crystal, case, method, remark, result
"Si(100)-(2×1), with one H on each dimer atom", "band of the Si-H stretch of SiH bonded to three Si (one mode per cell) at the reacting site after the step Si-H* + MoO2Cl2 → Si-MoO2Cl* + HCl, 1.2 nm² cell", DFT-PBEsol, the product may have lower forms, mean length of the bonds involved in the stretch 1.503 angstrom
a-Si3N4 with 4.3 NH2 sites/nm² and 4.3 NH sites/nm², "band of the antisymmetric Si-N stretch of NH bonded to two Si (one mode per cell), 1.2 nm² per periodic cell", DFT-PBEsol, "one small patch, and a learned potential made the glass", mean length of the bonds involved in the stretch 1.701 angstrom
"hydroxylated α-Al2O3(0001), with 15.3 bridging OH per nm²", "band of the antisymmetric C-H stretch of CH3 bonded to Si (6 modes per cell) at the reacting site after the step O-H* + SiMe3Cl → O-SiMe3* + HCl, 1.4 nm² cell", DFT-PBEsol, the product may have lower forms, mean length of the bonds involved in the stretch 1.104 angstrom
(101) surface of α-cristobalite SiO2 with 4.9 Q³ silanols/nm², "band of the O-C stretch of CH3 bonded to O (the 2nd highest in wavenumber of 3 such; one mode per cell) at the reacting site after the step O-H* + Hf(OMe)4 → O-Hf(OMe)3* + MeOH, 1.6 nm² per periodic cell", r2SCAN+rVV10, the product may have lower forms, mean length of the bonds involved in the stretch 1.414 angstrom; longitudinal interatomic force constant (Cartesian IFC) of the bond 21.4 eV/Å²; portion of the band attributable to the stated motion 57 %
"Ge(100)-(2×1), with one H on each dimer atom", "band of the symmetric Mo-O stretch of O bonded to Mo (one mode per cell) at the reacting site after the step Ge-H* + MoO2Cl2 → Ge-MoO2Cl* + HCl, 1.3 nm² cell", DFT-PBEsol, the product may have lower forms, mean length of the bonds involved in the stretch 1.688 angstrom
pristine Mo(110), "band of the symmetric N-H stretch of NH2 bonded to two Mo (one mode per cell) at the reacting site after the step NH3 → NH2* + H* (NH3 dissociates at a bond to H), 1.1 nm² per periodic cell", r2SCAN+rVV10, the product may have lower forms, mean length of the bonds involved in the stretch 1.016 angstrom; longitudinal interatomic force constant (Cartesian IFC) of the bond 39.7 eV/Å²